Computed values

[DFT (r2SCAN)] amorphous SiO2/predominantly crystalline HfO2 with an oxide layer of 75% beryllium and 25% cerium (remark: a learned potential made the glass): ΔVT = -0.100 V, thickness increase = 1.576 Å, formation energy per cation from the crystalline oxide = 0.473 eV
[DFT (r2SCAN)] amorphous SiO2/predominantly crystalline HfO2 with an oxide layer of 75% actinium and 25% gadolinium (remark: a learned potential made the glass): ΔVT = -0.620 V, thickness increase = 3.186 Å, formation energy per cation from the crystalline oxide = -0.596 eV